Simulation summary

When LaAsO₃ (R3m) is calculated with r2SCAN+D3(BJ)-ATM, the lowest zone-centre optic mode frequency (negative when imaginary) is 120.3 cm⁻¹, the relative permittivity εr (electronic contribution, averaged over directions) is 3.311, the direction-averaged n(0) is 1.819 and the signed birefringence (nε − nω) is -0.082.
When AuAg (Pmmn) is calculated with EAM (force field), the average volume per atom is 17 A^3/atom.
When ZnIr₂Sn₂ (P3̄m1) (on the lattice of MgIr2Sn2) is calculated with vdW-DF2, the density of states N(E) averaged over approximately EF ± 0.2 eV is 0.569 states/eV per atom.
We ran HISS on Sr₆SiGeO₂ (Imm2) (at 2 GPa) and found that its calculated lowest direct bandgap is 0.660 eV.
We ran optB86b-vdW on ordered ScSb₀.₂As₀.₈ (Immm) (remark: doubtful: it includes the strain energy of another functional's geometry) and found that its E_form is -1.3 eV atom⁻¹.
When TiZn (P4/nmm) is calculated with r2SCAN+D3(BJ)-ATM, the average volume per atom is 15 A^3/atom.
We ran hybrid DFT (HSE06) on alpha-SnS (-3.6% biaxial strain in the (010) plane) and found that its calculated electronic band gap is 1.4 eV. Experimentally, unstrained SnS (Pnma) has a band gap of 1.1 eV.
We ran r2SCAN+rVV10 on TaPdCu (P6̄m2) and found that its density of states N(E) averaged over approximately EF ± 0.2 eV is 0.675 states/eV per atom, its average vF is 4.877 10⁵ m/s, its free-carrier plasma energy averaged over all directions is 6.031 eV, its in-plane Drude plasma frequency is 5.559 eV, its Drude ħω_p (c-axis component) is 6.878 eV and its ⟨ρλ⟩ (orientational average) is 7.998 10⁻¹⁶ Ω m².